{"formula": "BaSi", "sg": "Cmcm", "xc": "DFT-r2SCAN", "bulk modulus [GPa]": 35}
{"formula": "AsInSe", "sg": "Pnma", "xc": "r2SCAN+rVV10", "lattice thermal conductivity along a at 300 K by the Boltzmann equation in r2SCAN [W/(m K)]": 4.16, "lattice thermal conductivity along b at 300 K by the Boltzmann equation in r2SCAN [W/(m K)]": 10.81, "lattice thermal conductivity along c at 300 K by the Boltzmann equation in r2SCAN [W/(m K)]": 0.94, "free path beyond which half of the heat is carried at 300 K by the Boltzmann equation in r2SCAN [nm]": 49.2, "mean lattice thermal conductivity with one isotope of each element at 300 K by the Boltzmann equation in r2SCAN [W/(m K)]": 5.34, "share of the heat-carrying phonons' scattering that is by four-phonon collisions at 300 K by the Boltzmann equation in r2SCAN [%]": 10.0}
{"formula": "HfNb3C4", "sg": "C2/m", "xc": "phonons alone in r2SCAN, at 300 K", "mean free path of electrons at 300 K in r2SCAN [nm]": 3.6}
{"formula": "Li3VSe4", "sg": "P-43m", "xc": "r2SCAN+rVV10", "density [g/cm³]": 2.86, "energy above competing phases [meV/atom]": 59, "cohesive energy [eV/atom]": 3.64}
{"formula": "chalcopyrite ZnSiP2", "sg": "I-42d", "xc": "DFT-r2SCAN", "lattice thermal conductivity in its best direction at 300 K by the Boltzmann equation in r2SCAN [W/(m K)]": 27.84, "rise in the lattice thermal conductivity in r2SCAN at 300 K with one isotope of each element [%]": 3.5}
{"formula": "TcZn3Zr4", "sg": "P4/mmm", "xc": "DFT-r2SCAN", "bulk modulus [GPa]": 125}
{"formula": "AgCdGaTe3", "sg": "Cm", "xc": "Boltzmann equation in r2SCAN+rVV10", "share of the lattice thermal conductivity that is tunnelling between modes at 300 K by the Boltzmann equation in r2SCAN [%]": 4.00, "ratio of the lattice thermal conductivity in r2SCAN with dispersion forces at 300 K in the best direction to that in the worst": 1.32, "lattice thermal conductivity in r2SCAN with dispersion forces at 300 K in the worst direction [W/(m K)]": 1.42, "mean width of the phonons, as a share of their frequency, in r2SCAN with dispersion forces at 300 K [%]": 3.4, "mean lattice thermal conductivity at 300 K by the Boltzmann equation in r2SCAN [W/(m K)]": 1.60}
{"formula": "AlNSc2", "sg": "C2/c", "xc": "DFT-r2SCAN", "net moment [μB per atom]": 0.00}
{"formula": "GdFeO3-type barium zirconium sulfide", "xc": "r2SCAN+rVV10", "net moment [μB per atom]": 0.00}
{"formula": "As6Sn2Sr5", "sg": "Pbam", "xc": "r2SCAN+rVV10", "shear modulus [GPa]": 27, "Young's modulus [GPa]": 67}
{"formula": "Cu2FeO4", "sg": "Imma", "xc": "Boltzmann equation in r2SCAN+U", "share of the lattice thermal conductivity that is tunnelling between modes at 300 K by the Boltzmann equation in r2SCAN+U [%]": 13.00, "mean width of the phonons, as a share of their frequency, in r2SCAN+U at 300 K [%]": 3.0}
{"formula": "GaNaTe2", "sg": "I4/mcm", "xc": "derived from AMSET without the carriers' screening of phonons (r2SCAN's bands fitted to HSE06's, with spin-orbit coupling), and from the phonons' Boltzmann equation (r2SCAN+rVV10)", "peak figure of merit with electrons at 600 K for the lattice scaled from 300 K": 0.363}
{"formula": "CdCu2S3SeSi", "sg": "Cm", "xc": "DFT-r2SCAN", "lattice thermal conductivity along a at 300 K by the Boltzmann equation in r2SCAN [W/(m K)]": 4.42, "lattice thermal conductivity along b at 300 K by the Boltzmann equation in r2SCAN [W/(m K)]": 4.28, "lattice thermal conductivity along c at 300 K by the Boltzmann equation in r2SCAN [W/(m K)]": 3.60, "free path beyond which half of the heat is carried at 300 K by the Boltzmann equation in r2SCAN [nm]": 124.6, "mean lattice thermal conductivity with one isotope of each element at 300 K by the Boltzmann equation in r2SCAN [W/(m K)]": 3.92, "share of the heat-carrying phonons' scattering that is by four-phonon collisions at 300 K by the Boltzmann equation in r2SCAN [%]": 15.9}
{"formula": "AgBi2Y", "sg": "P4/nmm", "xc": "DFT-r2SCAN", "energy of formation [eV per atom]": -0.51}
{"formula": "dihafnium sulfide", "sg": "P63/mmc", "xc": "optB86b-vdW", "volume [Å³ per atom]": 19.2}
{"formula": "V5S8", "sg": "C2/m", "case": "(010) surface", "xc": "r2SCAN+rVV10", "surface energy [J/m²]": 0.88}